Calculated properties

| Compound | Theory | Remark | Result |
|---|---|---|---|
| surface reaction AlH2Cl_ads → AlH2_ads + Cl_ads on single-crystal Ir(111) | harmonic transition-state theory on rev-vdW-DF2 | this method missed its lab check on barriers; a bond is so stretched that an adsorbate may be little more than its pieces; the barrier may be far too high, as the path may not begin at the reactant's lowest pose | log10 of the forward rate constant in s⁻¹ (200 °C) -1.4; log10 of the forward rate constant in s⁻¹ (300 °C) 1.1; log10 of the forward rate constant in s⁻¹ (400 °C) 2.8; log10 of the backward rate constant in s⁻¹ (300 °C, per site at unit coverages) 10.4 |
| reaction RuCp2* + O* → Ru(Cp)* + cyclo[CH(O)CHCHCHCH]* on Ru(0001) | harmonic transition-state theory on optB88-vdW//rev-vdW-DF2 | the same calculation in rev-vdW-DF2 missed its lab check on barriers; the path may rise further; only an estimate, as no saddle converged | log10 of the forward rate constant in s⁻¹ (200 °C, per site at unit coverages) -0.5; log10 of the forward rate constant in s⁻¹ (300 °C, per site at unit coverages) 1.7; log10 of the forward rate constant in s⁻¹ (400 °C, per site at unit coverages) 3.3; log10 of the backward rate constant in s⁻¹ (300 °C, per site at unit coverages) -5.4 |